Calculated properties

- Hg6S2Te3Se (space group P1): SevenNet-l3i5+D3(BJ) (machine-learned potential) average volume per atom 30.8 Å3/atom